Calculated properties

Formula  Space group  lab value  Method  Result
Cu2O  Fd-3m  Cu2O (cuprite, Pn-3m): band gap = 2.17 eV, band gap = 2.0 eV  GW (G0W0 from r2SCAN)  calculated E_g^dir 3.11 eV; quasi-particle pole strength at the valence band top 0.69; quasi-particle pole strength at the conduction band bottom 0.73; calculated band gap in the presence of spin-orbit coupling 3.04 eV; calculated direct band gap with SOC 3.04 eV
monoclinic Cs2SSe  P21/c  -  r2SCAN+rVV10  calculated E_g^dir 2.20 eV
monoclinic Br8In4K3  C2/m  -  r2SCAN+rVV10  calculated E_g^dir 0.55 eV
orthorhombic F5NpTl  Immm  -  HSE06 hybrid DFT  calculated E_g^dir 4.02 eV